DFT results

r2SCAN+rVV10 predicts that the reaction Si-O + HCl → Si-Cl + H-O of one molecule with one Si-O bond in amorphous SiO2 (at one 1.63 Å bond picked for a low transition state, with the attacked Si bonded to 4 O, and the leaving O to 2 Si at an angle of 122° to the bond) (remark: barely checked against measurements; a learned potential made the glass; probably about 0.2 eV too low, to judge by coupled cluster on molecules; the highest of 2 saddles) has an energy of the transition state with respect to the separated reactants (free molecule and glass) of 0.72 eV and an energy barrier relative to the most stable pre-reaction complex at the bond of 1.18 eV.